DFT results

| Formula | Space group | System | Method | Interatomic distance d_N–Mo from the defect N, averaged over 3 adjacent Mo atoms [Å] | Interatomic distance d_F–Mo from the defect F, averaged over 2 adjacent Mo atoms [Å] |
|---|---|---|---|---|---|
| 2H-MoS2 | P63/mmc, hexagonal | N_S-F_S complex, 2H phase, experimental lattice parameters, -1 charge state, Cs symmetry | DFT-PBEsol | 1.970 | 2.183 |